Simulation summary

With binary-encounter-Bethe (BEB) theory on G0W0 levels//ωB97X-D3(BJ), we obtain for gaseous Zn(NHMe)2 (name: bis(methylamido)zinc) (remark: not checked against measurements) a total electron-impact ionization cross section at 70 eV of 14.3 Å², a total electron-impact ionization cross section at 100 eV of 14.3 Å², a total electron-impact ionization cross section at 200 eV of 12.0 Å², a total electron-impact ionization cross section at 500 eV of 7.50 Å² and a total electron-impact ionization cross section at 1000 eV of 4.72 Å². Calculations on gaseous AsH2 (name: arsenic dihydride) with binary-encounter-Bethe (BEB) theory on G0W0 levels//ωB97X-D3(BJ) (remark: not checked against measurements) yield a total electron-impact ionization cross section at 70 eV of 5.07 Å², a total electron-impact ionization cross section at 100 eV of 4.62 Å², a total electron-impact ionization cross section at 200 eV of 3.33 Å², a total electron-impact ionization cross section at 500 eV of 1.81 Å² and a total electron-impact ionization cross section at 1000 eV of 1.07 Å². With binary-encounter-Bethe (BEB) theory on G0W0 levels//ωB97X-D3(BJ), we obtain for gaseous GeClBr2 (name: dibromochlorogermyl radical) (remark: not checked against measurements) a total electron-impact ionization cross section at 70 eV of 15.2 Å², a total electron-impact ionization cross section at 100 eV of 14.1 Å², a total electron-impact ionization cross section at 200 eV of 10.5 Å², a total electron-impact ionization cross section at 500 eV of 5.84 Å² and a total electron-impact ionization cross section at 1000 eV of 3.46 Å². With binary-encounter-Bethe (BEB) theory on G0W0 levels//ωB97X-D3(BJ), we obtain for gaseous MoH4 (name: molybdenum tetrahydride) (remark: not checked against measurements) a total electron-impact ionization cross section at 70 eV of 7.72 Å², a total electron-impact ionization cross section at 100 eV of 7.33 Å², a total electron-impact ionization cross section at 200 eV of 5.67 Å², a total electron-impact ionization cross section at 500 eV of 3.27 Å² and a total electron-impact ionization cross section at 1000 eV of 1.97 Å². Calculations on gaseous Mg(tBu)Cl (name: (tert-butyl)chloromagnesium) with binary-encounter-Bethe (BEB) theory on G0W0 levels//ωB97X-D3(BJ) (remark: not checked against measurements) yield a total electron-impact ionization cross section at 70 eV of 18.5 Å², a total electron-impact ionization cross section at 100 eV of 17.6 Å², a total electron-impact ionization cross section at 200 eV of 13.5 Å², a total electron-impact ionization cross section at 500 eV of 7.67 Å² and a total electron-impact ionization cross section at 1000 eV of 4.59 Å². Calculations on gaseous SiCl3(NEtMe) (name: trichloro(ethylmethylamino)silane) with binary-encounter-Bethe (BEB) theory on G0W0 levels//ωB97X-D3(BJ) (remark: not checked against measurements) yield a total electron-impact ionization cross section at 70 eV of 23.7 Å², a total electron-impact ionization cross section at 100 eV of 22.8 Å², a total electron-impact ionization cross section at 200 eV of 17.8 Å², a total electron-impact ionization cross section at 500 eV of 10.3 Å² and a total electron-impact ionization cross section at 1000 eV of 6.17 Å². Calculations on gaseous RuCpCl(CO)2 (name: dicarbonylchloro(cyclopentadienyl)ruthenium) with binary-encounter-Bethe (BEB) theory on G0W0 levels//ωB97X-D3(BJ) (remark: not checked against measurements) yield a total electron-impact ionization cross section at 70 eV of 27.0 Å², a total electron-impact ionization cross section at 100 eV of 26.5 Å², a total electron-impact ionization cross section at 200 eV of 21.4 Å², a total electron-impact ionization cross section at 500 eV of 12.8 Å² and a total electron-impact ionization cross section at 1000 eV of 7.78 Å². Calculations on gaseous GeH3(NEtMe) (name: (ethylmethylamino)germane) with binary-encounter-Bethe (BEB) theory on G0W0 levels//ωB97X-D3(BJ) (remark: not checked against measurements) yield a total electron-impact ionization cross section at 70 eV of 16.1 Å², a total electron-impact ionization cross section at 100 eV of 15.5 Å², a total electron-impact ionization cross section at 200 eV of 12.0 Å², a total electron-impact ionization cross section at 500 eV of 6.91 Å² and a total electron-impact ionization cross section at 1000 eV of 4.15 Å². With binary-encounter-Bethe (BEB) theory on G0W0 levels//ωB97X-D3(BJ), we obtain for gaseous GeF(hmds) (name: (bis(trimethylsilyl)amido)fluorogermanium) (remark: not checked against measurements) a total electron-impact ionization cross section at 70 eV of 32.3 Å², a total electron-impact ionization cross section at 100 eV of 31.2 Å², a total electron-impact ionization cross section at 200 eV of 24.4 Å², a total electron-impact ionization cross section at 500 eV of 14.2 Å² and a total electron-impact ionization cross section at 1000 eV of 8.55 Å². Calculations on gaseous CoMe(CO)4 (name: tetracarbonyl(methyl)cobalt) with binary-encounter-Bethe (BEB) theory on G0W0 levels//ωB97X-D3(BJ) (remark: not checked against measurements) yield a total electron-impact ionization cross section at 70 eV of 18.2 Å², a total electron-impact ionization cross section at 100 eV of 18.8 Å², a total electron-impact ionization cross section at 200 eV of 16.4 Å², a total electron-impact ionization cross section at 500 eV of 10.6 Å² and a total electron-impact ionization cross section at 1000 eV of 6.65 Å². With binary-encounter-Bethe (BEB) theory on G0W0 levels//ωB97X-D3(BJ), we obtain for gaseous nOctSH (name: 1-octanethiol) (remark: not checked against measurements) a total electron-impact ionization cross section at 70 eV of 27.6 Å², a total electron-impact ionization cross section at 100 eV of 26.5 Å², a total electron-impact ionization cross section at 200 eV of 20.6 Å², a total electron-impact ionization cross section at 500 eV of 11.9 Å² and a total electron-impact ionization cross section at 1000 eV of 7.16 Å². With binary-encounter-Bethe (BEB) theory on G0W0 levels//ωB97X-D3(BJ), we obtain for gaseous ScH(NMe2)2 (name: bis(dimethylamido)hydridoscandium) (remark: not checked against measurements) a total electron-impact ionization cross section at 70 eV of 22.3 Å², a total electron-impact ionization cross section at 100 eV of 21.5 Å², a total electron-impact ionization cross section at 200 eV of 16.9 Å², a total electron-impact ionization cross section at 500 eV of 9.90 Å² and a total electron-impact ionization cross section at 1000 eV of 5.99 Å². Calculations on gaseous CHI3 (name: triiodomethane) with binary-encounter-Bethe (BEB) theory on G0W0 levels//ωB97X-D3(BJ) (remark: not checked against measurements) yield a total electron-impact ionization cross section at 70 eV of 18.6 Å², a total electron-impact ionization cross section at 100 eV of 17.0 Å², a total electron-impact ionization cross section at 200 eV of 12.3 Å², a total electron-impact ionization cross section at 500 eV of 6.75 Å² and a total electron-impact ionization cross section at 1000 eV of 3.97 Å². With binary-encounter-Bethe (BEB) theory on G0W0 levels//ωB97X-D3(BJ), we obtain for gaseous GeMe3(acac) (name: (acetylacetonato)trimethylgermane) (remark: not checked against measurements) a total electron-impact ionization cross section at 70 eV of 29.4 Å², a total electron-impact ionization cross section at 100 eV of 28.6 Å², a total electron-impact ionization cross section at 200 eV of 22.7 Å², a total electron-impact ionization cross section at 500 eV of 13.3 Å² and a total electron-impact ionization cross section at 1000 eV of 8.08 Å². Calculations on gaseous BCl2(iPr-amd) (name: dichloro(N,N'-diisopropylacetamidinato)borane) with binary-encounter-Bethe (BEB) theory on Hartree-Fock orbitals with an ωB97M-V threshold (remark: not checked against measurements) yield a total electron-impact ionization cross section at 70 eV of 31.2 Å², a total electron-impact ionization cross section at 100 eV of 30.5 Å², a total electron-impact ionization cross section at 200 eV of 24.3 Å², a total electron-impact ionization cross section at 500 eV of 14.2 Å² and a total electron-impact ionization cross section at 1000 eV of 8.62 Å².